{"formula": "hexagonal Ag1 Bi1 S1 Se1", "sg": "#186", "xc": "GW (G0W0@r2SCAN)", "spectral weight of the quasiparticle peak at the VBM": 0.75, "renormalisation factor Z at the conduction-band minimum": 0.78}
{"formula": "orthorhombic Cd1 Cu2 S2 Sn1 Te2", "sg": "#42", "xc": "GW (G0W0@HSE06)", "spectral weight of the quasiparticle peak at the VBM": 0.74, "renormalisation factor Z at the conduction-band minimum": 0.77}